DFT results

| formula | symmetry | case | functional | remark | result |
|---|---|---|---|---|---|
| MgZnSe2 | P-4m2, #115 | phosphorus replacing selenium (PSe), chemically ordered alloy, elemental reservoirs (Δμi = 0 for all species) | HSE06 | not checked against measurements | formation energy with the Fermi level at midgap 2.27 eV; energetically most favorable charge state, Fermi level halfway between VBM and CBM -1 e; E_f(q = +3, EF = E_VBM) 1.99 eV; E_f(q = +2, EF = E_VBM) 2.12 eV; E_f(q = +1, EF = E_VBM) 2.33 eV; E_f(q = 0, EF = E_VBM) 2.73 eV |
| HfSiO4 | I41/amd | Sr on Hf's site, with the pure elements as reservoirs | HSE06 | a hybrid suits this metal reservoir poorly; not checked against measurements | formation energy with the Fermi level at midgap 4.32 eV; energetically most favorable charge state, Fermi level halfway between VBM and CBM -2 e; E_f(q = 0, EF = E_VBM) 9.78 eV; E_f(q = -2, EF = E_VBM) 11.57 eV |